Computed values

Compound; Symmetry; System; Functional; Frequency of the lowest Γ-point optical mode (negative values denote imaginary frequencies) [1/cm]
trigonal Te; P3121; -1% biaxial strain in the (10-10) plane; PBE+D3(BJ); 81.16